First-principles data

According to r2SCAN+rVV10 shifted to the HSE06 gap, Cs$_2$TcBr$_5$Cl (space group I4mm, No. 107) has a long-wavelength refractive index of 2.01, a high-frequency relative permittivity of 4.04, an index of refraction at 589 nm of 2.13, a Δn (long-wavelength limit) of 0.050, a birefringence at 589 nm of 0.077 and a ν$_d$ of 8.7.
According to r2SCAN, Pd$_{14}$InTe (space group P4/mmm, No. 123) has a volume-normalized absorption cross section of a small nanosphere in water (400–700 nm) of 17 μm²/μm³ and a volume-normalized absorption cross section of a small nanosphere in water (700–1350 nm) of 3.9 μm²/μm³.
At the r2SCAN level, SrB$_2$O$_4$ (strontium metaborate) (space group Cc, No. 9) shows an effective electron mass m*$_e$ (∥ [101]) of 0.44 m₀, a m$_e$*[010] of 0.58 m₀ and a m$_e$* at 7° from [10−1] of 0.72 m₀.
At the HSE06 level, Mn$_2$Cm$_3$Sb$_3$O$_{14}$ (space group R-3m, No. 166) shows a calculated energy band gap of 2.24 eV.